With DFT (r2SCAN), we obtain for Co2FeIr6Zr3 (C2/m, no. 12) (remark: not the ground state; doubtful: it relaxed to a cell whose proportions differ from the given one's by over 8%) a ΔH_mix relative to ZrIr2Co (P4/mmm) and ZrIr2Fe (P4/mmm) of -27.01 meV/atom, a ν_VRH of 0.310, a polycrystalline longitudinal elastic wave velocity v_l of 4.971 km/s, an isotropic aggregate V_S of 2.610 km/s and a θ_D from elastic constants of 350.3 K.